Formula	Space group	System	Functional	Minimum optical phonon frequency ω$_{min}$ at the Γ point (imaginary modes negative) [cm-1]
rhombohedral TlAlSSe	R3m	-	PET-OMat-S (machine-learned potential)	37.94
Ba2HfSi2O8	P4bm	-	MACE-MPA-0 (machine-learned potential)	29.65
hexagonal Ru$_2$PdIrSi$_2$	P$\bar{6}$m2	-	MACE-MPA-0 (machine-learned potential)	-128.4
trigonal HfCrN$_2$	P$\bar{3}$m1	-	MACE-MPA-0 (machine-learned potential)	107.9
Na2Sb2TeSe3	Pm	-	PBEsol	44.96
GeSe	-	sheet	PBE	182.7
NaLiBr2	P4/mmm	on the lattice of NaLiCl2	PET-MAD-S 1.6 (machine-learned potential)	61.01
L12 Pt$_3$Zn	-	-	PET-OMat-S (machine-learned potential)	90.90
monoclinic Ge$_9$Si$_2$C$_5$	Pm	-	PET-MAD-S 1.6 (machine-learned potential)	49.43
tetragonal Bi$_2$Pd	-	-1.2% axial strain in the [110] direction	PBE+D3(BJ)	41.24
hexagonal In$_2$GaAlS$_6$	P$\bar{6}$m2	-	PBE	-127.1
tetragonal Ca$_2$TiSnO$_6$	P4/mmm	-	PBE	-165.5